Simulation summary

- amorphous SiO₂ surface with 4.1 OH groups per nm², band of the symmetric C-H stretch of CH3 bonded to C (mixed with the antisymmetric C-H stretch of CH2 bonded to C and N; one mode per cell) at the reacting site after the step (O)2Hf(NEtMe)2* + H2O → (O)2Hf(NEtMe)(OH)* + HNEtMe (earlier: Hf(NEtMe)4 binds at O-H and loses NEtMe as HNEtMe, then the grafted group loses NEtMe as HNEtMe to another O-H), lateral cell size 1.5 nm²: DFT-PBEsol (remark: not checked against measurements; one small patch, and a learned potential made the glass; the product may have lower forms; rough, from few k-points) infrared intensity per cell, sum of the two in-plane polarizations 7.7 km/mol
- (1̄11) facet of monoclinic HfO₂ hydroxylated to 2.3 terminal and 2.3 bridging OH sites per nm², band of the scissor of CH2 bonded to two C (one mode per cell) at the reacting site after the step O-H* + Ru(EtCp)(dmpd) → O-Ru(EtCp)* + Hdmpd (dmpd = 2,4-dimethylpentadienyl), lateral cell size 1.3 nm²: DFT-PBEsol (remark: not checked against measurements; the product may have lower forms) surface-normal component of the infrared intensity per cell 1.1 km/mol
- otherwise H-terminated Si(001)-2×1, band of the scissor of GeH2 bonded to two Ge (one mode per cell) at the reacting site after the step Ge2H6(g) → Ge2H5* + H* (at the two atoms of one dimer (bare Si and bare Ge)), lateral cell size 2.4 nm²: DFT-PBEsol (remark: not checked against measurements; the product may have lower forms) surface-normal component of the infrared intensity per cell 23 km/mol